First-principles data

## hydroxylated monoclinic HfO2 (001) facet with 7.6 μ-OH groups per nm², Br atom (bonded to Hf of the surface; accepting 3 H bonds from O) of reacted HBr (split into Br (on Hf) and H (on O)), coverage 0.95 per nm²
r²SCAN ΔSCF on r²SCAN+rVV10 geometries results
remark: not checked against measurements; other products may be lower
Br 3d5/2 binding energy shift relative to Br bonded to H in gas-phase HBr: -3.87 eV
initial-state contribution to the bromine 3d5/2 chemical shift from bromine bonded to hydrogen in HBr vapour: -1.61 eV
screening contribution to the Br 3d5/2 binding energy shift with respect to Br bound to H in gaseous HBr: -2.26 eV